Task: estimate the DFT (r2SCAN) result for monoclinic Al2Pt8Ge in C2/m.
Answer: formation energy -0.58 eV/atom

Q: What does DFT (r2SCAN) give for Mn5Si3 in I4/mcm?
A: The formation energy is -0.31 eV/atom.
In the lab, Mn5Si3 (D88, P63/mcm) shows a formation enthalpy of -48 kcal/mol, or -0.26 eV/atom (298 K).

Q: What does r2SCAN+U+rVV10 give for monoclinic CoCs2Br2F2 in C2/m?
A: The formation energy is -2.11 eV/atom.

Task: estimate the DFT (r2SCAN) result for tetragonal GaFeMn2 in P4/mmm.
Answer: formation energy -0.12 eV/atom